* tetragonal LaIrPO (P4/nmm): r2SCAN visible light transmission (VLT) through a 10 nm film 48 %, width of the energy range where the principal components of Re ε differ in sign 0.53 eV, ⟨ε_2^inter⟩ (800–2500 nm) 4.3
* tetragonal Ba2Pt4SnGe3 (P-4m2): r2SCAN L* 82, CIELAB a* -5, CIELAB b* 12, CIELAB chroma C* 13
* rhombohedral YScTe2 (R-3m): r2SCAN+rVV10 L* 52, CIELAB a* 32, CIELAB b* 9, CIELAB chroma C* 33
* cubic LaYMgIn (F-43m): r2SCAN wavelength of the dip in reflectivity 500 nm, reflectance at the dip 55 %
* triclinic C5H6N2O2S (P-1): r2SCAN+rVV10 electron effective mass m_e* at 11° to [10−1] 1.4 m_0, effective electron mass at 32° to the a* axis 3.1 m_0, electron effective mass m_e* (6° off the b-axis) 8.7 m_0
* orthorhombic La2MnRh2 (Immm): r2SCAN 4d orbital population per Rh atom (occupied states) 8.4, rhodium 4d band centre (filled states only, Fermi level at zero) -2.42 eV
* monoclinic ZnMnAs2O7 (P2_1/c): r2SCAN+U shifted to the HSE06 gap refractive index at 589 nm at 44° to the c axis 1.83, n (λ = 589 nm, E at 17° to a) 1.85, refractive index for 589 nm light polarised parallel to the b-axis 1.86
* hexagonal ZrVB4 (P6/mmm): r2SCAN reflectance at a wavelength of 450 nm 46 %, reflectance at a wavelength of 550 nm 48 %, reflectance at a wavelength of 633 nm 53 %, reflectance at a wavelength of 650 nm 55 %
* monoclinic Hf2CoP (P2_1/m): r2SCAN reflectance at a wavelength of 450 nm 44 %, reflectance at a wavelength of 550 nm 44 %, reflectance at a wavelength of 633 nm 46 %, reflectance at a wavelength of 650 nm 47 %
* tetragonal Sr2RhAu3Sn4 (P-4m2): r2SCAN absorptive part of the interband relative permittivity at 0.5 eV 44, absorptive part of the interband relative permittivity at 0.75 eV 36, absorptive part of the interband relative permittivity at 1 eV 38, absorptive part of the interband relative permittivity at 1.25 eV 26, absorptive part of the interband relative permittivity at 1.5 eV 17, absorptive part of the interband relative permittivity at 2 eV 9.7
* orthorhombic Sc2NiSn6 (Cmmm): r2SCAN 3d orbital population per Sc atom (occupied states) 2.0, scandium 3d band centre (filled states only, Fermi level at zero) -1.68 eV, 3d orbital population per Ni atom (occupied states) 8.9, nickel 3d band centre (filled states only, Fermi level at zero) -2.18 eV, 5s orbital population per Sn atom (occupied states) 1.4, tin 5s band centre (filled states only, Fermi level at zero) -7.46 eV
* hexagonal EuYbSi4N7 (P6_3mc): HSE06 theoretical minimum direct band gap 2.34 eV
* Sr3AlTi2O9 (P-3m1): r2SCAN absorptive part of the interband relative permittivity at 3 eV 0.04, absorptive part of the interband relative permittivity at 5 eV 5.0
* tetragonal CaMg4Zn2 (P4_2/mnm): r2SCAN σ_abs/V for a small spherical nanoparticle in water at λ = 400–700 nm 14 μm²/μm³, σ_abs/V for a small spherical nanoparticle in water at λ = 700–1350 nm 2.6 μm²/μm³
* hexagonal DyCo6Ge6 (P6/mmm): r2SCAN real part of the dielectric function at 633 nm 6.8, imaginary part of the relative permittivity at 633 nm 16
* monoclinic La3Pt4Zn7 (C2/m): r2SCAN σ_abs/V for a small spherical nanoparticle in water at λ = 400–700 nm 20 μm²/μm³, σ_abs/V for a small spherical nanoparticle in water at λ = 700–1350 nm 4.7 μm²/μm³